Simulation summary

Q: What does ωB97X-D3(BJ) give for the reactant complex of the gas-phase ligand exchange SiH(N(CH3)2)3 + Zn(C2H5)2 → SiH(CH2CH3)(N(CH3)2)2 + Zn(N(CH3)2)(C2H5) (singlet spin state)?
A: The interatomic distance R(Si-N) for the bond cleaved during the reaction is 1.74 Å, the Mayer bond order of the reaction's scissile Si–N bond is 1.01, the interatomic distance R(Zn-C) for the bond cleaved during the reaction is 1.99 Å, the Mayer bond order of the reaction's scissile Zn–C bond is 0.97, the Si-C bond distance (bond that forms during the reaction) is 3.65 Å and the Mayer bond order (MBO) of the Si–C bond created during the reaction is 0.03.

Q: What does B3LYP-D4/C-PCM give for the first activated complex formed as H3PO4 breaks the Si–N bond of Si(NH2)3–NH2 (a cluster mimicking silicon nitride) in aqueous medium (1 further explicit water, etchant at 1 mol/L, associative path; at this point: Si-O forms and H transfer)?
A: The Si(central)–N(leaving) bond length is 1.863 Å, the unsigned wavenumber of the imaginary mode is 51 1/cm, the interatomic distance r(Si-O) for the developing bond is 3.040 Å and the angle between the incoming and leaving groups at the reaction center is 166 deg.

Q: What does B3LYP-D4/C-PCM give for the second transition state in the aqueous cleavage of the Si-N bond of Si(NH2)2-NH in the ring Si(NH2)2NH(SiH2NH)3 (a cluster model of silicon nitride) by HF with H3O⁺ (3 further explicit waters, etchant at 1 mol/L, its parts already together, associative path; at this point: 2 H transfers)?
A: The Si(central)–N(leaving) bond length is 1.730 Å and the unsigned wavenumber of the imaginary mode is 677 1/cm.

Q: What does B3LYP-D4/C-PCM give for the second intermediate that forms as the H2F3⁻ ion splits the Si–N bond of an aqueous Si(NH2)2(OH)-N(SiH3)2 cluster used to model Si3N4 (3 further explicit waters, etchant at 1 mol/L, associative path; at this point: adduct)?
A: The Si(central)–N(leaving) bond length is 1.743 Å, the Si–F bond distance (new bond) is 1.649 Å and the angle between the newly formed bond and the leaving-group bond is 113 deg.

Q: What does ωB97X-D3(BJ) give for SiHI2NH2 + NH3 → SiI2(NH2)2 + H2 (gas-phase protonolysis)?
A: The newly formed Si–N bond distance in product 1 is 1.69 Å, the Mayer bond index for the Si-N bond formed in the first product is 1.33, the first product's Hirshfeld charge on silicon is 0.34 e, the bond length d_H-H (new bond in product 2) is 0.76 Å and the MBO of the newly formed H–H bond in the second product is 1.00.

Q: What does B3LYP-D4/C-PCM give for the first transition state in the aqueous cleavage of the Si-N bond of Si(OSiH3)3-NHSiH3 (a cluster model of silicon oxynitride) by H3PO4 with H3O⁺ (3 further explicit waters, etchant at 1 mol/L, its parts already together, associative path; at this point: Si-O forms)?
A: The Si(central)–N(leaving) bond length is 1.858 Å, the unsigned wavenumber of the imaginary mode is 69 1/cm, the interatomic distance r(Si-O) for the developing bond is 2.376 Å and the angle between the incoming and leaving groups at the reaction center is 176 deg.

Q: What does ωB97X-D3(BJ) give for the gas-phase addition WO2Cl2 + SiH3N(CH3)2 → WO(N(CH3)2)(SiH3O)Cl2?
A: The Si–N distance in the product (broken bond) is 4.68 Å, the residual Si···N Mayer bond order in the product after cleavage of that bond is 0.00, the interatomic distance R(W-N) of the newly created bond in the product is 1.90 Å, the Mayer bond order (MBO) of the newly formed W–N bond in the product is 1.33, the interatomic distance R(Si-O) of the newly created bond in the product is 1.65 Å and the Mayer bond order (MBO) of the newly formed Si–O bond in the product is 1.04.

Task: estimate the B3LYP-D4/C-PCM result for the first activated complex formed as H3PO4 breaks the Si–N bond of Si(NH2)2(OH)–NHSiH3 (a cluster mimicking silicon nitride) in aqueous medium (6 further explicit waters, etchant at 1 mol/L, associative path; at this point: Si-O forms).
Answer: Si(central)–N(leaving) bond length 1.702 Å, unsigned wavenumber of the imaginary mode 96 1/cm, interatomic distance r(Si-O) for the developing bond 2.356 Å and angle between the incoming and leaving groups at the reaction center 79 deg

Q: What does B3LYP-D4/C-PCM give for the intermediate in the aqueous cleavage of the Si-N bond of Si(NHSiH3)(NH2)2-NH2 (a cluster model of silicon nitride) by HF2⁻ with NH4⁺ (3 further explicit waters, etchant at 1 mol/L, its parts already together, associative path; at this point: adduct)?
A: The Si(central)–N(leaving) bond length is 2.001 Å, the Si–F bond distance (new bond) is 1.728 Å and the angle between the newly formed bond and the leaving-group bond is 178 deg.